First-principles data

triclinic NdPSe4 in P-1 | HSE06 (remark: 4f levels left out) | calculated smallest direct band-gap energy Eg,dir 2.05 eV